1. Tl2CuO4 [I4_1/a]: r2SCAN+U enthalpy of formation -0.7 eV per atom
2. monazite-type CaSO4 [P2_1/c]: r2SCAN+rVV10 enthalpy of formation -2.4 eV per atom; vs lab value: CaSO4 (anhydrous, Cmcm): formation enthalpy = -1432.7 kJ/mol (298 K)
3. Sc7O2N5 [R-3m]: r2SCAN enthalpy of formation -2.5 eV per atom
4. HgZn3Se2S2 [Fmm2]: HSE06 enthalpy of formation -0.7 eV per atom
5. Li2WMo3N6 [P6_3/mcm]: r2SCAN enthalpy of formation -0.7 eV per atom
6. LiHf2Ta3P6 [P6_3/mcm]: r2SCAN enthalpy of formation -1.0 eV per atom
7. K2MgSb [P4/nmm]: r2SCAN enthalpy of formation -0.5 eV per atom
8. Na4AgAu [I422]: r2SCAN enthalpy of formation -0.1 eV per atom